Sn₂Pt₂TaY (I4̄2d) / r2SCAN / atomic volume: 21.8 Å^3/atom
NiNa₅O₄ (Pbca) / r²SCAN+U / enthalpy of formation: -1.38 eV/atom
AgCu2TaTe4 (P-42m), temperature: 300 / derived from AMSET without the carriers' screening of phonons (r²SCAN's bands fitted to HSE06's, with spin-orbit coupling), and from the phonons' Boltzmann equation (r²SCAN+rVV10) / peak p-type ZT at 600 K with the lattice thermal conductivity scaled from 300 K: 0.53
PtMgH (P4/mmm) / r2SCAN / mass density: 10.53 g/cm³ / energy above the lowest-energy combination of other phases: 65 meV atom⁻¹ / E_coh: 3.80 eV/atom / DOS at EF: 0.20 per eV per atom
Y2Zr3N6 (C2/m) / r²SCAN with independent particles and HSE06's gap, where absorption reaches 1 per μm (remark: by direct transitions alone, 0.62 eV above the indirect gap) / photon energy at α = 1 × 10⁴ cm⁻¹: 2.12 eV
SiPO3N (P1) / r2SCAN / enthalpy of formation: -2.10 eV/atom
chalcopyrite CuBSe₂ (I4̄2d) / TASK / calculated energy difference ΔEg between the smallest direct and fundamental band gaps in TASK: 0.00 eV
MgIn₂O₄ (magnesium indium oxide) (R3m) / HSE06 / calculated electronic band gap: 2.54 eV
Ni₂Sr₃O₆ (I4/mmm) / r2SCAN / net spin moment: 0.00 μ_B/atom
ordered Ga₀.₅Al₁.₅S₃ (P1) / Meep, on r²SCAN with the gap of HSE06 / wire-grid polarizer extinction ratio at 193 nm: 39.3 dB / wire grid polarizer transmission (193 nm): 16 %
Hf₃ScNi₃TlTe₈ (Cm) / Slack's formula on r²SCAN's elastic constants / κL (Slack, 300 K): 0.6 W/(m·K)
Sn₃La₂Pb₃S₁₂ (Pmc2₁) / HSE06 / calculated smallest valence-to-conduction band separation at the same k-point: 1.36 eV / calculated SOC-corrected band gap: 1.31 eV